DFT-LDA predicts that Y₆AlGaCN [F4̄3m] has a formation energy of -0.83 eV per atom.
r2SCAN meta-GGA predicts that Fe₂Bi₂O₇ [C2/m] (remark: doubtful) has a formation energy of -1.13 eV per atom.
LAK predicts that Si₅CGe₄ [I4̄m2] (remark: doubtful: it includes the strain energy of another functional's geometry) has a formation energy of 0.26 eV per atom.
r2SCAN+D3(BJ) predicts that YIr [P6₃/mmc] has a formation energy of -0.78 eV per atom. In the lab, YIr (phase not stated) shows a formation enthalpy of -132 kJ/mol (298 K, high temperature calorimetry).
DFT-LDA predicts that ordered Hf₀.₅Zr₀.₅Cu₂ [F4̄3m] (remark: doubtful: it includes the strain energy of another functional's geometry) has a formation energy of -0.07 eV per atom.
DFT (PBEsol) predicts that Hf₂CuAs₄ [P4̄m2] has a formation energy of -0.64 eV per atom.
DFT-LDA gives ordered Hf₀.₅Ti₀.₅Te₃ [Pm] a formation energy of -0.59 eV per atom.
MACE-MPA-0 (machine-learned potential) gives Au3AlGa2O6 [C2/m] a formation energy of -1.51 eV per atom.
AM05 gives V₃Al [P4/mmm] a formation energy of -0.16 eV per atom.
r2SCAN meta-GGA gives Ta₂NbGe₆ [C222] a formation energy of -0.24 eV per atom.
HSE06 hybrid DFT gives EuInAlGe₂ [P3m1] a formation energy of -0.39 eV per atom.
vdW-DF-cx predicts that cubic antiperovskite La₃AlN has a formation energy of -0.89 eV per atom.